Calculated properties

vdW-DF-C09 predicts that an ultrathin sheet of monoclinic Al1 Ga1 Se3 (space group #12) (1-layer-thick film) has an EA of 4.36 eV.
HSE06+D3(BJ) gives an ultrathin sheet of monoclinic Ru1 Se2 (space group #12) (1-layer-thick film) (remark: doubtful: this k-mesh is coarse for a metal) an EA of 4.33 eV.